* IrGe$_{4}$ (P3$_{1}$21), point defect $\mathrm{Au_{Ir}}$, 1 of 6 replaced: DFT-HSE06 density of states within about 0.4 eV of the Fermi level 0.158 states/eV per atom
* SnGaBaSb$_{3}$ (P2$_{1}$/m): DFT-HSE06 density of states within about 0.4 eV of the Fermi level 0.138 states/eV per atom
* RhLa$_{2}$Si$_{3}$ (P6/mmm), neutral point defect $\mathrm{V_{Rh}}$, periodic cell with 24 atoms: DFT-PBEsol density of states within about 0.4 eV of the Fermi level 0.484 states/eV per atom
* Co$_{2}$IrTi (P4/mmm), neutral point defect $\mathrm{Co_{Ir}}$, periodic cell with 32 atoms: DFT-r2SCAN (remark: doubtful: the cells may be in different spin or electronic states, so their differences needn't come from the stated change) density of states within about 0.4 eV of the Fermi level 0.730 states/eV per atom, spin polarisation near the Fermi level -69.24 %, net spin moment of the cell 21.35 μB, largest spin moment on one atom 1.551 μB
* AuIrSr$_{2}$C (P4/mmm): DFT-r2SCAN density of states within about 0.4 eV of the Fermi level 0.334 states/eV per atom
* Al$_{7}$Ag$_{5}$ (Cmmm), point defect $\mathrm{Sn_{Al}}$ (next to 7 Ag and 5 Al), 7.14% Sn doping: MS1 density of states within about 0.4 eV of the Fermi level 0.305 states/eV per atom
* Al$_{8}$Co$_{4}$Sc (Immm), point defect $\mathrm{Pb_{Al}}$ (next to 5 Al, 4 Co and 1 Sc), 1 of 16 replaced: DFT (LDA) density of states within about 0.4 eV of the Fermi level 0.709 states/eV per atom
* C15 Os$_{2}$Th, point defect $\mathrm{Y_{Th}}$, 25% Y doping: r2SCAN+D3(BJ) density of states within about 0.4 eV of the Fermi level 0.847 states/eV per atom
* Zr$_{5}$Ge$_{4}$ (P6$_{3}$/mcm), neutral point defect $\mathrm{H_{i}}$, periodic cell with 36 atoms: DFT-PBEsol density of states within about 0.4 eV of the Fermi level 0.457 states/eV per atom
* Ni7GaP2 (I4/mmm): DFT-HSE06 density of states within about 0.4 eV of the Fermi level 0.297 states/eV per atom
* L12 Ni$_{3}$Mn, point defect $\mathrm{Re_{Ni}}$, 1 of 24 replaced: DFT-r2SCAN (remark: doubtful) density of states within about 0.4 eV of the Fermi level 0.652 states/eV per atom, spin polarisation near the Fermi level -19.28 %, net spin moment of the cell 40.29 μB, largest spin moment on one atom 3.552 μB
* Zr$_{5}$Te$_{4}$ (I4/m): SCAN+rVV10 density of states within about 0.4 eV of the Fermi level 0.623 states/eV per atom